First-principles data

Within r2SCAN with semicore states, an O atom (bonded to 2 In and 1 Ga at 1.84 to 2.15 Å) in amorphous InGaZnO_x (In/Ga/Zn molar ratio 2/2/1) (defect-free, quenched sample 4) (remark: such values missed their lab check; a learned potential made the glass) is found to have a quadrupole coupling C_Q of ¹⁷O of 4.82 MHz.

an isolated Te⁰–Lu⁰ atom pair (lowest electronic state found, positive if the Lu end is positive) was studied in scalar-relativistic r2SCAN, where its dipole moment (0.9 Å apart) equals 4.54 D, its dipole moment (1 Å apart) equals 0.84 D, its dipole moment (1.1 Å apart) equals 1.15 D, its dipole moment (1.2 Å apart) equals 1.38 D, its dipole moment (1.3 Å apart) equals 1.40 D and its dipole moment (1.4 Å apart) equals -0.13 D.

Within ωB97M-V//ωB97X-D3(BJ), the gas-phase ion-pair formation e⁻ + RhCp → Rh⁺ + Cp⁻ + e⁻ (remark: not checked against measurements; an atom's spin-orbit lowering may be too small) is found to have a thermochemical threshold energy at 0 K of 8.62 eV.

the surface reaction C$_2$H$_4$* + O* ⟶ CH$_2$CH* + OH* on the Mo(321) slab was studied in optB88-vdW//rev-vdW-DF2 (remark: the same calculation in rev-vdW-DF2 missed its lab check), where its activation barrier from the separately adsorbed reactants equals 1.33 eV.

the reaction Cu(P(CH3)3)(acac)* + H* → Cu(P(CH3)3)* + Hacac* on Al-terminated θ-CuAl2(001) (Hacac: acetylacetone (enol), acac: acetylacetonate) was studied in RPBE//rev-vdW-DF2 (remark: a bond is so stretched that an adsorbate may be little more than its pieces; the barrier may be far too high, as the path may not begin at the reactant's lowest pose; probably too high; only an estimate, as no saddle converged), where its activation barrier from the separately adsorbed reactants equals 1.46 eV.

Within ωB97X-D3(BJ), gaseous Rh(NH2NH)(CO)4 (remark: a species has a lower, rearranged form) is found to have a dipole moment of 2.35 D.

The reaction MoCl5 → MoCl4* + Cl* at a full inhibitor layer of butylphosphonic acid (bound by BuPO3H2 → PC4H10O3* + ½ H2; 5.6 per nm²) on clean TiN(100) (1.78 nm² cell) was studied in rev-vdW-DF2//r2SCAN+rVV10 (remark: not checked against measurements; a surface atom is drawn up, over an unknown barrier; from a constrained structure, not a true saddle; the adsorbed precursor is ionized, so this holds only at about one per cell), where its activation barrier (from the adsorbed state) equals 6.29 eV.

Within optB86b-vdW on r2SCAN geometries, copper incorporated on the zirconium sublattice in cubic ZrC [Fm$\bar{3}$m, cubic] (remark: not checked against measurements) is found to have a solution energy (against bulk Cu and bulk Zr) of 7.06 eV.

Within DD-RSH-CAM, an interstitial boron atom in argutite (GeO$_2$) (remark: a lower state may be missing; this method missed its lab check) is found to have a highest stable charge of 3 e and a lowest stable charge of 0.00 e.

the vapor-phase conversion of MoI$_4$ and AlH$_3$ into MoHI$_3$ and AlH$_2$I by exchange of ligands was studied in collision theory for hard spheres 5 Å across (remark: not checked against measurements; no saddle was found, and the real rate may be far lower), where its log10 of an upper bound on the rate constant in cm³ molecule⁻¹ s⁻¹ (100 °C, high-pressure limit) equals -9.4, its log10 of an upper bound on the rate constant in cm³ molecule⁻¹ s⁻¹ (200 °C, high-pressure limit) equals -9.3, its log10 of an upper bound on the rate constant in cm³ molecule⁻¹ s⁻¹ (300 °C, high-pressure limit) equals -9.3 and its log10 of an upper bound on the rate constant in cm³ molecule⁻¹ s⁻¹ (400 °C, high-pressure limit) equals -9.3.

Within r²SCAN, Cl at the Cu(111)/Al-terminated wurtzite AlN(0001) coincidence interface (one solute atom per 0.72 nm², matched at 13:9 surface cells, rotated by 13.9°, AlN strained by -2.2% and -2.2%) (remark: not checked against measurements; an idealized interface, with no sites tried inside the AlN; the conductor would break within itself first; includes a transfer of charge that parted faces wouldn't have) is found to have a free-surface segregation energy from a substitutional site in bulk Cu (negative if bound) (solute on the AlN fracture surface) of -5.34 eV.

wurtzite Al0.67Sc0.33N with B on 8.33% of the cation sites ((0001) film at +3% biaxial strain, one quasi-random Al28Sc16B4N48 cell) was studied in LDA (remark: the same calculation in r2SCAN+rVV10 missed its lab check), where its optical permittivity perpendicular to c equals 5.63 and its optical permittivity along c equals 6.10.